With LAK, we obtain for tetragonal Sc3AlN4 (I4/mmm) (-1% biaxial strain in the (001) plane) a hole effective mass (harmonic mean over directions) of 0.368 m₀.
As measured, unstrained SiC (3C, F-43m) has a hole mass of 0.45 m_e. Calculations on 3C-SiC (F-43m) (-2% uniaxial strain along [110]) with rSCAN yield a hole effective mass (harmonic mean over directions) of 0.478 m₀.
With r²SCAN, we obtain for tetragonal NaLiCl2 (P4/mmm) an E_mix (ref. NaCl and LiCl, both Fm-3m) of 34.67 meV atom⁻¹.
Experiment gives Pd (Fm-3m) a plasma energy of 5.67 eV (from infrared Drude fit, optical). Calculations on fcc Pd with PBE yield a mean density of states in a window of roughly ±0.2 eV centred on E_F of 2.102 states/eV per atom, a Fermi-surface average of v_F of 2.933 10⁵ m/s, a directionally averaged bare plasma frequency of 7.411 eV and a ρ × λ (directional average) of 4.157 10⁻¹⁶ Ω m².
Calculations on Ga3AlSb4 (P-43m) with LDA yield a hole effective mass (harmonic mean over directions) of 0.067 m₀.
Calculations on Na2In2Se3S (Cm) with PET-OMAD-S (machine-learned potential) yield a mean atomic volume of 23.0 Å³ per atom.
In the lab, MgSe (zinc blende, F-43m) shows a band gap of 4.05 eV (300 K). Calculations on rock-salt MgSe with GW (G0W0 from PBE) yield a calculated energy band gap of 2.98 eV.
Experiment gives Si (Fd-3m) at ambient pressure a band gap of 1.1 eV (bulk). Calculations on diamond cubic Si (Fd-3m) (at 3 GPa) with PBE yield a calculated energy band gap of 0.53 eV.